crystal & symmetry & case & functional & result \\
\hline
Mg2CoH5 (dimagnesium cobalt pentahydride) & No. 107 & gap: HSE06, wavelength: 589, thickness: 500 & r2SCAN with independent particles and HSE06's gap & ε∞ (IPA) 5.96 \\
Li2CrO3 & Fddd & - & hybrid DFT (HSE06) & largest atomic magnetic moment 1.65 μB; magnetisation μ0M 0.00 T; energy gain of the FM state over the most stable alternative spin configuration -8 meV per magnetic atom \\
BaGe2 (barium digermanide) & No. 131 & - & DFT (r2SCAN) & net magnetization 0.0 μB per atom \\
CdMn2O4 (cadmium manganite) & No. 141 & - & r2SCAN+U+rVV10 & crystal density 5.72 g/cm3; formation energy ΔEcp relative to the most competing phases -17 meV per atom \\
ScNiAs & No. 160 & nonmagnetic calculation & DFT (r2SCAN) & heat of formation -1.1 eV atom⁻¹ \\
Ba2IrNbO6 & Fm-3m & - & DFT (r2SCAN) & mean atomic volume 13 A^3/atom \\
Li2FeO3 & No. 9 & - & r2SCAN+U & largest atomic magnetic moment 3.27 μB; magnetisation μ0M 0.00 T; energy gain of the FM state over the most stable alternative spin configuration -47.6 meV per magnetic atom \\
RbBa2Nb3O10 & No. 38 & - & GLLB-SC & calculated GLLB-SC direct–fundamental gap difference 0.80 eV \\